molybdenum germanide (Mo2Ge3) (No. 12), neutral interstitial Ge, 30-atom cell, Mo-rich by MACE-MPA-0 (machine-learned potential) => ΔEf 0.80 eV
rubidium potassium iodide (Rb4KI5) (No. 71), neutral Rb vacancy defect (site 2 of 2), 30-atom cell, from the pure elements by r2SCAN meta-GGA => ΔEf 4.83 eV